Simulation summary

| compound | space group | system | theory | energy of formation [eV] |
|---|---|---|---|---|
| NaWN2 | P63/mmc | neutral N vacancy, N-rich | r²SCAN | -0.77 |
| NbTa5C6 | C2/m | V_C^0 defect, C-rich growth conditions | r²SCAN | 0.45 |